Calculated properties

HNCO adsorbed on α-cristobalite SiO2(101) with 4.9 single silanols per nm², coverage 0.61 per nm², reacted: CH2NO2 (with OH from the surface, on Si) by rev-vdW-DF2//r²SCAN+rVV10 (remark: the same calculation in r2SCAN+rVV10 missed its lab check; other products may be lower) -> reactive adsorption energy from the gas (negative if exothermic) -0.49 eV
glassy Ga2O3, Ga atom (bonded to 5 O at 1.88 to 1.99 Å), melt-quench model no. 4, without defects by r2SCAN meta-GGA (remark: such values missed their lab check; a learned potential made the glass) -> quadrupole coupling C_Q of ⁷¹Ga 14.8 MHz, field-gradient asymmetry η 0.20
cubic AsGa, K_Ga defect, 1×10²⁰ cm⁻³ defects in the -2 charge state, K displaced from the lattice site on relaxation, without phonon–carrier scattering by r²SCAN + T-matrix and Boltzmann transport (remark: this method missed its lab check on dopants that give free carriers; the defect's scattering is probably a little low; rough, as an atom is too loosely held to be harmonic) -> lattice thermal conductivity at 200 K 20.1 W/(m K), lattice thermal conductivity at 400 K 12.8 W/(m K), lattice thermal conductivity at 600 K 9.54 W/(m K)
the gas-phase dissociative ionization e⁻ + Ta(NtBu)(NMe2)3 → Ta(NMe2)3 + NtBu⁺ (rearranged) + 2 e⁻ by PBE0-D3(BJ)//ωB97X-D3(BJ) (remark: not checked against measurements) -> thermochemical threshold energy at 0 K 12.05 eV
the C40 NbSi2(0001) / 6.7 O atoms per nm² / C40 NbSi2(0001) junction, listed from the bottom up, close-packed rows parallel by r2SCAN meta-GGA (remark: an idealized interface) -> net Bader charge per area of the O -10.5 e/nm²
m-HfO2, Ta_i defect, charge -2, spin 1/2, about C1 symmetry, nucleus: Hf with 7 O at 2.03 to 2.28 Å, 4.32 Å from the atom with the most spin by HSE06 hybrid DFT (remark: this charge is never the stable one) -> net spin on the atom (in its Voronoi cell) 0.002 electrons
ferroelectric orthorhombic (Pca2_1) Hf0.5Zr0.5O2(001) sandwiched between short-circuited Si-terminated CoSi2(001) electrodes, abrupt-interface monodomain model, ordered alloy, film thickness of 8 cation sheets, CoSi2 in the fluorite structure epitaxially strained to the film, P vs. cubic fluorite by RPBE on r²SCAN+rVV10 geometries (remark: the same calculation in HSE06 missed its lab check; the electrode is strained by up to 5.1%) -> electron barrier (interface that the polarization points away from) 1.39 eV, electron barrier (interface that the polarization points toward) 1.31 eV, hole barrier (interface that the polarization points away from) 2.73 eV, hole barrier (interface that the polarization points toward) 2.82 eV
glassy InGaZnO4, O atom (bonded to 2 In and 1 Ga; 2.81 Å from the defect) at an O vacancy holding one H (charge +1; as H on metal; the missing O was bonded to 3 In and 1 Ga; nearest metals In at 1.9 Å, In at 2.1 Å, Ga at 2.4 Å, In at 2.4 Å and Ga at 3.3 Å) by r2SCAN meta-GGA (remark: such values missed their lab check; a learned potential made the glass; includes a lasting rearrangement of the glass) -> quadrupole coupling C_Q of ¹⁷O 5.17 MHz, field-gradient asymmetry η 0.68
gas-phase reaction Ba(iPr-amd)2 + H2O → Ba(OH)(iPr-amd) + HiPr-amd, iPr-amd: N,N'-diisopropylacetamidinato by PBE0-D3(BJ) -> magnitude of the transition state's imaginary frequency 789 cm-1, O-H distance in the transition state (breaking bond) 1.205 Å, Ba-N distance in the transition state (breaking bond) 3.006 Å, N-H distance in the transition state (forming bond) 1.291 Å, Ba-O distance in the transition state (forming bond) 2.565 Å
otherwise clean (10-10)-oriented GaN surface, reaction SiH3* + H* → SiH2* + H2(g) (elimination from an adsorbed fragment; the group's H leaves with the other site's H) at two bonded surface atoms (Ga-H and N-SiH3), periodic surface cell, 1.32 nm² by rev-vdW-DF2//r²SCAN+rVV10 (remark: not checked against measurements) -> reaction energy (to the separated products) 2.09 eV, reaction energy (to the adsorbed products, before desorption) 1.90 eV, desorption energy of the gaseous product 0.19 eV
gaseous SiCpMe2⁺, singlet, cation of: (cyclopentadienyl)dimethylsilicon by ωB97X-D3(BJ) -> zero-point energy 4.340 eV
Si–N bond scission by N(CH3)4⁺/OH⁻ in water for the Si(OH)3-NH2 cluster model of silicon nitride, microsolvated by 3 additional H2O, c(preassociated etchant) = 1 mol/L, associative path by ωB97M-V/SMD//B3LYP-D4 (remark: this method missed its lab check; ωB97M-V's Si-N barriers are far below those from measured etch rates) -> gas-phase electronic part of the Gibbs energy barrier at 25 °C 146.5 kJ/mol, continuum solvation part of the Gibbs energy barrier at 25 °C -100.9 kJ/mol, zero-point part of the Gibbs energy barrier at 25 °C -0.2 kJ/mol, thermal enthalpy part of the Gibbs energy barrier at 25 °C -3.2 kJ/mol, entropic (-TΔS) part of the Gibbs energy barrier at 25 °C 7.0 kJ/mol
thermal ALD of TiSi2 on Si-terminated C54-TiSi2(111) from Ti(N(CH3)2)4, then Si2Cl6, then H2, doses: 10 Pa for 2 s then 100 Pa for 10 s then 100 Pa for 10 s, with 5 s purges by a mean-field microkinetic model on rev-vdW-DF2 (worse than guessing on published processes) (remark: this model missed its lab check; growth from the precursor alone may be false; the model has no sink for the precursor's carbon, so any that stays limits growth; saturation is unsure, as dense layers rebuild the surface; no growth of TiSi2, with solid C favoured; that may be false, as this functional puts deposition too far uphill) -> net Si growth per cycle (200 °C) 0.00 atoms/nm², net Ti growth per cycle (200 °C) 0.00 atoms/nm²
Hf(NH2)Cl2* → Hf(NH2)Cl* + Cl* on Hf/N-terminated HfN(100) by rev-vdW-DF2 (remark: this method missed its lab check) -> activation barrier from the adsorbed reactant 0.32 eV
intermediate in the aqueous oxidation of the Si-H bond of Si(OSiH3)2(SiH3)-H (a cluster model of silicon's native oxide) by peracetic acid, 3 further explicit waters, etchant at 1 mol/L, multistep oxidation; at this point: adduct by ωB97M-V/SMD//B3LYP-D4 -> Si-H Wiberg bond order (bond to the leaving group) 0.84, intrinsic atomic orbital charge on the central Si 1.21 e, intrinsic atomic orbital charge on the leaving H -0.20 e
rock-salt MgO, H_i–B_Mg complex, charge +2, atom: B with 3 O at 1.39 to 1.40 Å and 3 Mg at 2.39 to 2.42 Å, part of the defect by r2SCAN meta-GGA -> Bader charge of B (ground state) 2.32 e
Ge-doped tetragonal Hf0.5Zr0.5O2 (P42/nmc) with 6.25% of the cation sites substituted, on a (111) polar-phase template at 0% epitaxial strain, in its own energetically favored orientation, one Hf15Zr15Ge2O64 quasirandom configuration by r²SCAN+rVV10 (remark: this method missed its lab check) -> energy relative to the polar Pca21 film 5.1 meV per formula unit
Ru(0001), with a quarter layer of O in hcp hollows (2×2), reaction MoF6 → MoF5* + F*, 1.01 nm² cell by optB88-vdW//r²SCAN+rVV10 (remark: r2SCAN+rVV10 missed its lab check on barriers) -> activation barrier (from the adsorbed state) 0.04 eV, transition-state energy (relative to the separated reactants) -0.75 eV
otherwise H-terminated Si(001)-(2×1), reaction SiH2CH3* → SiH* + CH4(g) (elimination from an adsorbed fragment; the group's CH3 leaves with one of its own H atoms) at the two atoms of one dimer (Si-SiH2CH3 and Si-H), periodic surface cell, 2.36 nm² by HSE06-D3(BJ)//r²SCAN+rVV10 (remark: not checked against measurements) -> reaction energy (to the separated products) 1.76 eV, reaction energy (to the adsorbed products, before desorption) 1.61 eV, desorption energy of the gaseous product 0.15 eV
cubic Cu in Fm-3m, solute Mn on the (111) surface, 12.4 Å terraces separated by type-A steps on unreconstructed (557), with one Mn atom adsorbed in a threefold hcp terrace hollow for every 7.6 Å of step by DFT (PBEsol) -> magnetic moment of Mn 4.2 μB
alpha-Ti, migration of the Mg_Ti–Va_Ti pair, path: the lowest for long-range travel within one plane by r2SCAN meta-GGA (remark: a rival form or path lies close; the same calculation in PBEsol missed its lab check) -> lowest principal value of the saddle's elastic dipole less the ground state's orientation average (positive if it expands the crystal) -6.8 eV, middle principal value of the saddle's elastic dipole less the ground state's orientation average (positive if it expands the crystal) 0.4 eV, highest principal value of the saddle's elastic dipole less the ground state's orientation average (positive if it expands the crystal) 4.6 eV
AuCu3-type LaSn3, r2SCAN lattice parameters and atomic positions by HSE06 hybrid DFT -> ballistic conductance per area (across the (001) plane) 0.785 ×10¹⁵ S/m², ballistic conductance per area (across the (110) plane) 0.765 ×10¹⁵ S/m², ballistic conductance per area (across the (111) plane) 0.761 ×10¹⁵ S/m²
clean W(110), Cl atom (in BCl; bonded to B) of reacted BCl3 (split into BCl (on W) and 2 × Cl (on W)), adsorption density 0.88 nm⁻² by RPBE ΔSCF on r²SCAN+rVV10 geometries (remark: not checked against measurements; other products may be lower) -> core-level Cl 2p3/2 binding-energy shift (relative to Cl bonded to B in gaseous BCl3, after adding the adsorbate-free surface's work function) -3.59 eV
reaction AlCpI* → AlI* + (Cp)* on Al/Rh-terminated RhAl(110) by optB88-vdW//rev-vdW-DF2 (remark: the same calculation in rev-vdW-DF2 missed its lab check) -> activation barrier from the adsorbed reactant 0.23 eV
zinc blende ZnO doped with 8.33% Mg on the cation sites, zero pressure, one Zn44Mg4O48 SQS by r²SCAN+rVV10 (remark: not checked against measurements) -> lattice constant a 4.540 Å
decomposition of surface-bound MoH(CO)3 to surface-bound Mo(CO)3 and hydrogen adatom on Mo(110) by r²SCAN+rVV10//rev-vdW-DF2 (remark: the same calculation in rev-vdW-DF2 missed its lab check) -> activation barrier from the adsorbed reactant 0.30 eV
reaction Ir(C2H4)* → Ir* + C2H4* on Ir(111) precovered with 3.9 CO per nm², cell cross-section 1.03 nm^2 by r²SCAN+rVV10//rev-vdW-DF2 (remark: the same calculation in rev-vdW-DF2 missed its lab check on clean surfaces' barriers; the clean surface was searched harder than the layer; DFT didn't follow the whole path) -> energy of the transition state less that on the clean surface, both relative to the gas 0.53 eV
Al on Zr's site in amorphous Ru50Zr50, mean over sites by PBEsol on r²SCAN geometries (remark: the same calculation in r2SCAN missed its lab check; a learned potential made the glass; only 1 site gave a value; sites were chosen for an easy hop of the host's atom) -> activation energy of the vacancy hop relative to Zr's own (barrier difference less binding) -0.03 eV
cleavage of fluorine from surface-bound SiF2I, with SiFI and F both staying adsorbed, on TaSi2(10-12) terminated by silicon by rev-vdW-DF2 (remark: not checked against measurements) -> reaction energy (each species adsorbed separately) 0.47 eV
amorphous In-Zn-O with In:Zn = 1:1, Zn atom (bonded to 5 O; 3.73 Å from the defect) at an O vacancy (charge +2; the missing O was bonded to 3 In and 1 Zn; nearest metals Zn at 2.1 Å, In at 2.4 Å, In at 2.6 Å, In at 2.7 Å and Zn at 2.8 Å) by HSE06 on r²SCAN geometries (remark: such values missed their lab check; a learned potential made the glass) -> quadrupole coupling C_Q of ⁶⁷Zn 20.3 MHz
[CrO3F2]²⁻ in aqueous solution, singlet trigonal-bipyramidal complex by ωB97M-V/SMD//B3LYP-D4 with no outer waters -> HOMO energy -10.060 eV, LUMO energy (may be a diffuse state) -0.353 eV, continuum solvation energy -907.8 kJ/mol, dipole moment (about the center of mass) 0.03 D
bare TiN(100), reaction [C4H10O3P]* + Mo(cht)(CO)3 → [C4H10O3P]Mo(cht)(CO)2* + CO (Mo(cht)(CO)3 = tricarbonyl(cycloheptatriene)molybdenum) at a full inhibitor layer of butylphosphonic acid (bound by BuPO3H2 → PC4H10O3* + ½ H2; 5.6 per nm²), less one molecule per cell,, 1.78 nm² cell by optB88-vdW//r²SCAN+rVV10 (remark: not checked against measurements; a higher saddle may lie on the way; a spectator ligand has slipped on or left its metal; its electronic state is in doubt) -> activation barrier (from the adsorbed state) 3.51 eV